HISS predicts that Ga-site Zn paired with P-site O in 3C-GaP (spin state with total moment 1 μB for defect charge -1 and 0 μB for defect charge -2) (remark: one charge is never the lowest (negative U); the pair isn't bound at some charges; such values missed their lab check) has a vertical photoionization energy (electron release from charge -2) of 1.78 eV and a vertical emission energy if radiative (hole capture at charge -2) of 0.76 eV.
HSE predicts that interstitial Ta in rutile SnO2 (P42/mnm) (with the pure elements as reservoirs) (remark: a lower state may be missing; an unsure finite-size correction; a hybrid suits this metal reservoir poorly; not checked against measurements) has a formation energy with Fermi level in mid gap of -3.94 eV, a most stable charge with Fermi level in mid gap of 5 e and a formation energy with Fermi level at valence band top (charge +5) of -11.10 eV.
PBEsol + transition-state theory with r²SCAN vibrations gives Al8Mo3 (C2/m) (0.2 at.% excess Al, cell with β = 101°) (remark: the same calculation in r2SCAN missed its lab check on diffusion in compounds; a lower path may exist) a Arrhenius activation energy at 300 °C of the net-transport (not tracer) diffusivity of whole formula units (along a) of 4.53 eV, a log10 of the net-transport (not tracer) diffusivity of whole formula units in cm²/s at 100 °C (along a) of -62.8, a log10 of the net-transport (not tracer) diffusivity of whole formula units in cm²/s at 300 °C (along a) of -41.4 and a log10 of the net-transport (not tracer) diffusivity of whole formula units in cm²/s at 400 °C (along a) of -35.5.
r²SCAN predicts that an O atom (neighbours Zn at 1.95 Å (which has 4 O), In at 2.08 Å (5 O), Ga at 2.15 Å (5 O), Zn at 2.18 Å (5 O)) in amorphous In-Ga-Zn oxide (In:Ga:Zn = 2:1:2) (defect-free, quenched sample 2) (remark: not checked against measurements; a learned potential made the glass) has an initial-state O 1s binding-energy shift (relative to its element's mean in the defect-free film) of -0.60 eV.
CCSD(T)//ωB97X-D3(BJ) predicts that the dipolar dissociation (DD) channel e⁻ + HOCH<sub>2</sub>CH<sub>2</sub>OH → H⁻ + [HOCHCH<sub>2</sub>OH]⁺ + e⁻ (gas phase) (parent molecule: ethylene glycol) (remark: not checked against measurements) has a thermochemical threshold energy at 0 K of 9.94 eV.
r²SCAN+rVV10 predicts that wurtzite Al0.67Sc0.33N with Y on 8.33% of the cation sites ((0001) film at -1% biaxial strain, one quasi-random Al28Sc16Y4N48 cell) has an effective coordination number of Al of 4.0, a mean bond length of Al of 1.909 Å, an effective coordination number of Sc of 4.0, a mean bond length of Sc of 2.079 Å, an effective coordination number of Y of 4.1 and a mean bond length of Y of 2.206 Å.
rev-vdW-DF2 gives the reaction cyclo[C(CH3)(SiH3)CHCHCHCH]* → cyclo[C(CH3)(SiH2)CHCHCHCH]* + H* on Sc/Si-terminated ScSi(010) (axes c < a < b) (remark: the program warned about an electronic state; it probably has a faster way to split) a Si-H distance in the transition state (breaking bond) of 2.67 Å, a magnitude of the transition state's imaginary frequency (rigid slab) of 426 cm-1, a net Bader charge on the adsorbate in the transition state of -1.35 e and a zero-point correction to the forward barrier of -0.07 eV.
ωB97M-V/SMD//B3LYP-D4 gives the oxidation of Ge(GeH<sub>3</sub>)<sub>2</sub>(OH)–SiH<sub>3</sub> (SiGe model cluster) at the Ge–Si bond by CH3COOOH(aq) (stepwise oxidation mechanism, 3 additional explicit waters, etchant concentration 1 mol/L) (remark: this method missed its lab check; the vibrations don't confirm a saddle) a Gibbs energy of the first transition state relative to the separated reactants (Si-O forms, 25 °C) of 72.3 kJ/mol.
B2GP-PLYP-D3(BJ)//ωB97X-D3(BJ) predicts that the gas-phase electron–GaF<sub>3</sub>(C<sub>2</sub>H<sub>4</sub>) collision process yielding the GaF<sub>2</sub>(C<sub>2</sub>H<sub>4</sub>)⁺ fragment ion, a neutral F atom and 2 free electrons (remark: not checked against measurements) has a thermochemical threshold energy at 0 K of 12.90 eV.
HSE06 on r²SCAN+rVV10 geometries predicts that HfO<sub>2</sub> in the monoclinic P21/c structure, Sn content 3.12% of cation sites, uncompensated oxygen-vacancy content 3.12% of oxygen sites (zero stress, one Hf<sub>31</sub>SnO<sub>62</sub> special quasirandom structure (SQS)) (remark: not checked against measurements) has an energy relative to the polar Pca21 phase of -73.1 meV per formula unit.
r²SCAN+rVV10 gives the reaction C2H5O* → C2H4 + O* + H* at a full inhibitor layer of ethanol (bound by EtOH + OH* → C2H5O* + H2O; 4.1 per nm²) on a-TiO<sub>2</sub> with a surface OH coverage of 4.1 per nm² (A = 1.46 nm² per cell) (remark: this method missed its lab check on layers' densities and losses; one patch of a glass that a learned potential made) an activation barrier of 1.59 eV, a reaction energy (to the adsorbed products) of 0.30 eV, a reaction energy (to the separated products) of 0.77 eV and a desorption energy of the gaseous product of 0.47 eV.
r²SCAN+rVV10 predicts that anatase-structured GeO<sub>2</sub> (unstressed I41/amd structure, a ≤ b in the ideal anatase setting) has a lattice constant a of 3.705 Å, a lattice constant b of 3.705 Å, a lattice constant c of 9.021 Å and a volume per formula unit of 30.96 Å³.
ωB97M-V//ωB97X-D3(BJ) predicts that the gas-phase dissociative electron attachment e⁻ + HfCl2(OMe) → HfCl(OMe) + Cl⁻ (remark: not checked against measurements; the spin-orbit correction may lower a closed shell slightly too much) has a thermochemical threshold energy at 0 K of 1.44 eV.
r²SCAN predicts that a H interstitial paired with O-site C in bixbyite In<sub>2</sub>O<sub>3</sub> (Ia-3) (q = +1) has a Bader charge of O (one atom 3.1 Å from the defect's centre) of -1.28 e, a Bader charge of O (mean over 2 atoms 3.3 Å from the defect's centre) of -1.28 e, a Bader charge of O (mean over 2 atoms 3.4 Å from the defect's centre) of -1.27 e, a Bader charge of In (one atom 3.4 Å from the defect's centre) of 1.94 e, a Bader charge of O (one atom 4.0 Å from the defect's centre) of -1.27 e and a Bader charge of In (one atom 4.5 Å from the defect's centre) of 1.90 e.
B2GP-PLYP-D3(BJ)//ωB97X-D3(BJ) predicts that the gas-phase dissociative electron attachment e⁻ + CHI2 → CI2⁻ + H (remark: not checked against measurements) has a thermochemical threshold energy at 0 K of 1.65 eV.
GGA-PBEsol gives the phosphorus-containing Σ = 3 (110) twist boundary in body-centred cubic Mo (GB solute coverage = 1.19 atoms nm⁻²) (remark: the same calculation in r2SCAN missed its lab check) a segregation energy from its most stable site in bulk Mo (negative if bound) (most stable site) of -0.38 eV.
r²SCAN predicts that an H atom (neighbours Ga at 1.61 Å (which has 3 O), Zn at 1.85 Å (3 O); nearest O at 2.78 and 2.86 Å) at an O vacancy holding one H (charge +1; as H on metal; the missing O was bonded to 1 Ga and 2 Zn; nearest metals Ga at 1.9 Å, Zn at 2.0 Å, Zn at 2.8 Å, Zn at 3.0 Å and Zn at 3.3 Å) in a-In–Ga–Zn–O with cation ratio In:Ga:Zn = 2:1:1 (remark: such values missed their lab check, which had only other elements; a learned potential made the glass) has a quadrupole coupling C_Q of ²H of 0.073 MHz and a field-gradient asymmetry η of 0.23.
r²SCAN on r²SCAN+rVV10 geometries predicts that a C atom (in C2H5Zn; bonded to 3 H and C) of reacted ZnEt2 (split into C2H5Zn (on Al) and C2H5 (on Al)) on bare Al(111) surface (surface coverage 0.91 nm⁻²) (remark: other products may be lower; a charge-transfer final state, so the main line may lie higher) has a Bader charge of C (with the core hole, counting its charge) of -1.09 e and an adsorbate's gain of Bader electrons with the core hole (which overstates the charge transfer) of 0.62.
PBEsol (partly with r²SCAN force constants) + T-matrix and Boltzmann transport gives Be on C's site in 4H-SiC (P63mc) (4H polytype, quasi-cubic (k) C site, charge +4, Be relaxed off the site, like an interstitial beside a vacancy, no free-carrier scattering, averaged over directions) (remark: the same calculation in r2SCAN missed its lab check on dopants that give free carriers; the defect's scattering is probably a little low; rough, as it's largely extrapolated to long waves; from a small supercell, whose images affect the defect strongly) a lattice thermal conductivity at 300 K (1e21 defects/cm³) of 77.5 W/(m K).
r²SCAN gives Ta-site Ni at the energy barrier top for 1/2[1-11] shear on (110) in Ta (Im-3m) a Bader charge of Ni (on the site nearest the fault plane) of -1.01 e, a distance from Ni to its nearest atom (on the site nearest the fault plane) of 2.67 Å, a Bader charge of Ni (far from the fault) of -0.94 e, a distance from Ni to its nearest atom (far from the fault) of 2.818 Å and a relaxation volume (far from the fault) of -7.2 Å³.
RPBE on rescaled rev-vdW-DF2 geometries predicts that Sc in place of one Mo atom 1.1 Å below the Si-terminated tetragonal MoSi2(112) surface (remark: the same calculation in rev-vdW-DF2 missed its lab check on pure metals) has a substitution energy (Sc taken from solid Sc, Mo returned to solid Mo) of 0.61 eV and a segregation energy (from the like site 5.0 Å deep, negative if this site is favored) of -0.89 eV.
RPBE on rescaled rev-vdW-DF2 geometries predicts that Mo_Si in δ-Ni<sub>2</sub>Si(100) (Ni termination, depth 0.6 Å) (axis convention b < a < c) (remark: the same calculation in rev-vdW-DF2 missed its lab check on pure metals; the clean slab may be magnetic) has a substitution energy (Mo taken from solid Mo, Si returned to solid Si) of 2.50 eV.
rev-vdW-DF2 predicts that the reaction N2* → 2 N* on Ru(0001) precovered with 11.8 F per nm² (1.02 nm² cell) (remark: not checked against measurements) has a reaction energy (each species adsorbed separately) of -0.01 eV.
PBEsol ΔSCF on r²SCAN+rVV10 geometries predicts that a surface Rh atom (bonded to H and 9 Rh, and to C of the adsorbate; level with the adsorbate-free surface's top heavy atom) beside intact adsorbed Ta(NMe2)5 on bare Rh(111) surface (surface coverage 1.01 nm⁻²) (remark: its lab check passed, but had no case like this; at best metastable, as a reacted form is lower) has a core-level Rh 3d5/2 binding energy (from the Fermi level, calibrated to one measured line) of 306.91 eV and a core-level Rh 3d5/2 binding-energy shift (relative to the substrate's own line) of -0.31 eV.